Relaxed structures from a DFT study of NH2N adsorbed on Pt(111)

They can include metastable forms and reference structures, such as a clean host or a free molecule. Learned potentials proposed many of the starting structures, and made any amorphous part.

A slab (H2N2Pt76), relaxed in rev-vdW-DF2 with the first 38 atoms held:
80
Lattice="12.1874 0 0 -6.0937 10.5546 0 0 0 22.5" pbc="T T F"
Pt 0 0 6
Pt 4.811 0.555 6
Pt 9.622 1.111 6
Pt 2.245 1.667 6
Pt 7.056 2.222 6
Pt -0.321 2.777 6
Pt 4.49 3.333 6
Pt 9.301 3.889 6
Pt 1.924 4.444 6
Pt 6.735 5 6
Pt -0.641 5.555 6
Pt 4.169 6.111 6
Pt -3.207 6.666 6
Pt 1.604 7.222 6
Pt 6.414 7.777 6
Pt -0.962 8.333 6
Pt 3.849 8.888 6
Pt -3.528 9.444 6
Pt 1.283 9.999 6
Pt 3.207 0.37 8.283
Pt 8.018 0.926 8.283
Pt 0.641 1.481 8.283
Pt 5.452 2.037 8.283
Pt 10.263 2.592 8.283
Pt 2.886 3.148 8.283
Pt 7.697 3.703 8.283
Pt 0.321 4.259 8.283
Pt 5.132 4.814 8.283
Pt -2.245 5.37 8.283
Pt 2.566 5.925 8.283
Pt 7.377 6.481 8.283
Pt 0 7.036 8.283
Pt 4.811 7.592 8.283
Pt -2.566 8.147 8.283
Pt 2.245 8.703 8.283
Pt -5.132 9.258 8.283
Pt -0.321 9.814 8.283
Pt 4.49 10.369 8.283
Pt 6.42 0.735 10.538
Pt 3.845 1.844 10.532
Pt 1.285 2.96 10.537
Pt 6.107 3.508 10.534
Pt -1.279 4.065 10.538
Pt 3.534 4.633 10.533
Pt 8.347 5.17 10.538
Pt 0.973 5.744 10.539
Pt 5.779 6.292 10.537
Pt -1.603 6.848 10.534
Pt -4.17 7.96 10.537
Pt 0.647 8.515 10.537
Pt -1.928 9.628 10.536
Pt 1.577 0.179 10.584
Pt 11.222 1.285 10.57
Pt 8.678 2.38 10.571
Pt 3.225 7.432 10.583
Pt 5.448 9.08 10.569
Pt 2.899 10.184 10.569
Pt 4.82 0.564 12.836
Pt 2.291 1.689 12.841
Pt 7.046 2.231 12.844
Pt -0.287 2.825 12.824
Pt 4.51 3.332 12.825
Pt 9.307 3.909 12.843
Pt 1.944 4.447 12.835
Pt 6.75 4.991 12.838
Pt -0.641 5.564 12.83
Pt 4.185 6.076 12.834
Pt -3.193 6.663 12.834
Pt 1.584 7.202 12.841
Pt 6.449 7.744 12.819
Pt -0.964 8.325 12.83
Pt -3.486 9.433 12.839
Pt 1.242 9.992 12.825
Pt 0.13 0.022 12.929
Pt 9.575 1.187 12.936
Pt 3.805 8.781 12.933
N 4.528 10.337 13.997
N 4.541 10.315 15.358
H 11.116 0.568 15.763
H 3.62 10.12 15.76

A slab (H2N2Pt76), relaxed in rev-vdW-DF2 with the first 38 atoms held:
80
Lattice="12.1874 0 0 -6.0937 10.5546 0 0 0 22.5" pbc="T T F"
Pt 0 0 6
Pt 4.811 0.555 6
Pt 9.622 1.111 6
Pt 2.245 1.667 6
Pt 7.056 2.222 6
Pt -0.321 2.777 6
Pt 4.49 3.333 6
Pt 9.301 3.889 6
Pt 1.924 4.444 6
Pt 6.735 5 6
Pt -0.641 5.555 6
Pt 4.169 6.111 6
Pt -3.207 6.666 6
Pt 1.604 7.222 6
Pt 6.414 7.777 6
Pt -0.962 8.333 6
Pt 3.849 8.888 6
Pt -3.528 9.444 6
Pt 1.283 9.999 6
Pt 3.207 0.37 8.283
Pt 8.018 0.926 8.283
Pt 0.641 1.481 8.283
Pt 5.452 2.037 8.283
Pt 10.263 2.592 8.283
Pt 2.886 3.148 8.283
Pt 7.697 3.703 8.283
Pt 0.321 4.259 8.283
Pt 5.132 4.814 8.283
Pt -2.245 5.37 8.283
Pt 2.566 5.925 8.283
Pt 7.377 6.481 8.283
Pt 0 7.036 8.283
Pt 4.811 7.592 8.283
Pt -2.566 8.147 8.283
Pt 2.245 8.703 8.283
Pt -5.132 9.258 8.283
Pt -0.321 9.814 8.283
Pt 4.49 10.369 8.283
Pt 1.604 0.172 10.529
Pt 11.234 1.291 10.533
Pt 3.871 1.835 10.537
Pt 8.656 2.407 10.53
Pt 1.292 2.958 10.528
Pt 6.095 3.506 10.533
Pt -1.277 4.073 10.533
Pt 3.531 4.62 10.539
Pt 8.332 5.187 10.535
Pt 5.768 6.295 10.534
Pt -1.604 6.848 10.538
Pt -4.186 7.964 10.538
Pt -1.921 9.622 10.536
Pt 6.444 0.703 10.6
Pt 0.978 5.763 10.583
Pt 3.206 7.415 10.575
Pt 0.653 8.519 10.574
Pt 5.412 9.068 10.601
Pt 2.887 10.179 10.552
Pt 0.05 0.029 12.842
Pt 4.818 0.553 12.85
Pt 9.661 1.194 12.795
Pt 2.269 1.65 12.824
Pt 7.058 2.28 12.845
Pt -0.302 2.783 12.835
Pt 4.504 3.319 12.841
Pt 9.29 3.913 12.831
Pt 1.945 4.362 12.843
Pt 6.732 5.012 12.835
Pt -0.697 5.518 12.844
Pt 4.189 6.087 12.815
Pt -3.224 6.674 12.831
Pt 6.424 7.777 12.849
Pt -0.987 8.328 12.816
Pt -3.522 9.446 12.835
Pt 1.533 7.038 12.872
Pt 3.91 8.944 12.939
Pt 1.287 10.079 12.939
N 2.468 9.209 14.327
N 1.922 7.947 14.729
H 2.619 7.42 15.273
H 1.058 8.092 15.269
